Computed values

Task: estimate the B2GP-PLYP-D3(BJ)//ωB97X-D3(BJ) result for the gas-phase dissociative ionization e⁻ + Ir(SiH3)(CO)3 → Ir(SiH3)(CO)2 + CO⁺ + 2 e⁻ (remark: not checked against measurements).
Answer: thermochemical threshold Eth(0 K) 15.76 eV

Q: What does scalar-relativistic r²SCAN give for a single gas-phase pair of neutral K and Rb atoms (lowest-lying state found, classical elastic scattering, repulsive part of the interaction, vs. relative kinetic energy) (remark: not checked against measurements)?
A: The diffusion cross section at 100 eV is 4.59 Å², the diffusion cross section at 300 eV is 2.57 Å², the diffusion cross section at 1000 eV is 1.22 Å² and the diffusion cross section at 3000 eV is 0.584 Å².

Q: What does PBE0-D3(BJ) give for the gas-phase reaction Al(CH3CH(CH2)CH3)2Cp → Al(CH3CH(CH2)CH3)(CH3CHCH2)Cp + CH3 (remark: not checked against measurements)?
A: The molar enthalpy of reaction at 298 K is 318.4 kJ mol⁻¹ and the ΔS_rxn (298 K, 1 bar) is 166 J/(mol K).

Task: estimate the r²SCAN + Boltzmann transport result for Pd/Si-terminated Fe2P-type Pd2Si(0001) with one adsorbed H atom per cell (cut with its top layer 1.75 Å above the next (Pd/Si) layer, termination variant 1, 145 Å² surface cell) (remark: this method missed its lab check on pure metals).
Answer: drift-momentum loss fraction 1 − p on electron scattering (specular = 0) 0.224, (ρ − ρ_bulk)·d per surface of a thick film 11.18 μΩ cm nm, diffuse electron scattering cross section per defect 23.7 Å² and defect-induced increase in the resistivity-thickness product, scaled to a defect density of 1 nm⁻² 11.81 μΩ cm nm

Q: What does transition-state theory on r²SCAN+rVV10 give for the reaction Si-O + HF → Si-F + H-O of one molecule with one Si-O bond in Si2N2O in non-crystalline form (attack on Si bonded to 1 O and 3 N, cleaving one typical 1.64 Å bond to O that bridges 2 Si at 114°) (remark: not checked against measurements; a learned potential made the glass; may be several orders of magnitude too high; the attacked bond doesn't fully break; no tunnelling or back reaction)?
A: The log10 of the first-order rate constant in s⁻¹ at 25 °C for a molecule adjacent to the bond is -17.7 and the log10 of the rate in s⁻¹, normalized per bond, at the equilibrium gas loading for 1 bar and 25 °C is -24.1.

Q: What does RPBE at r²SCAN's lattice give for the C_Si–O_i center in diamond cubic Si (Fd-3m) (charge 0, Cs symmetry, local vibrational mode: the 2nd highest of 5)?
A: The harmonic frequency calculated in the 64-atom host supercell with one k-point is 671 cm⁻¹.

Task: estimate the r²SCAN+rVV10 result for an unsupported (001) nanosheet comprising 6 cationic layers of t-Hf0.5Zr0.5O2 (P42/nmc) (indices in the a, b, c = 3.6, 3.6, 5.2 Å setting, Hf/Zr alternating plane by plane, after adsorption of 1 HCl per side per 26 Å² cell) (remark: not checked against measurements; the film left that phase as it relaxed, and what it became depends on the search; sensitive to the arrangement of H).
Answer: unsigned vacuum potential jump ΔV_vac between opposite faces 0.00 eV

Q: What does PBEsol ΔSCF on r²SCAN geometries give for In on Ga's site next to a vacancy of N in wurtzite GaN (P63mc) (charge +1, atom: N with 3 Ga at 1.92 to 1.94 Å and 1 In at 2.16 Å, 2.2 Å from the defect) (remark: such values missed their lab check)?
A: The N 1s core-level shift relative to the perfect crystal is 0.09 eV.

Task: estimate the detailed balance with unit sticking on r²SCAN+rVV10//rev-vdW-DF2 result for the CHCOH/Rh(211) adsorption system (remark: the same calculation in rev-vdW-DF2 missed its lab check on binding energies; the slab's lower magnetic state isn't used).
Answer: log10 of the rate constant for desorption in s⁻¹ at 200 °C -26.0, log10 of the rate constant for desorption in s⁻¹ at 300 °C -18.3 and log10 of the rate constant for desorption in s⁻¹ at 400 °C -12.9

Q: What does rev-vdW-DF2//r²SCAN+rVV10 give for the reaction H* + H* → H2(g) (recombinative desorption) at an atom of a step's edge and a top atom bonded to it (C-H and Si-H) on H-covered 4H-SiC(0001) with bilayer steps (2.62 nm² cell) (remark: not checked against measurements)?
A: The reaction energy to the separated products is 2.84 eV, the reaction energy ΔE before by-product desorption, products adsorbed is 2.75 eV and the energy cost of desorbing the gaseous product from the surface is 0.09 eV.

Task: estimate the r²SCAN+rVV10 result for the etch step *AlF2 + HF(g) → *AlF2-F + H (on 1 O) (HF splitting its H-F bond) on Al2O3 (amorphous, F coverage 7.2 nm⁻²) (one Al at the site, starting with bonds of 1.65 and 1.72 Å to F and of 1.79 and 1.82 Å to O, simulation cell of 1.11 nm²) (remark: one patch of a glass that a learned potential made; one site of one small amorphous model; the surface is metastable, as it has a lower form).
Answer: Al-F distance at the transition state (a bond that the reaction forms) 1.92 Å, fluorine–hydrogen separation in the transition state for the bond that breaks 1.07 angstrom and lower limit of the transition-state imaginary vibrational frequency 295 cm⁻¹

Task: estimate the hybrid DFT (HSE06) result for wz-AlN with a cation-site Yb concentration of 8.33% (stress-free, Al44Yb4N48 SQS supercell, one configuration) (remark: the same calculation in r2SCAN+rVV10 missed its lab check).
Answer: ordinary component of the high-frequency dielectric tensor, E ⊥ c 4.32 and optical dielectric constant along the c-axis 4.50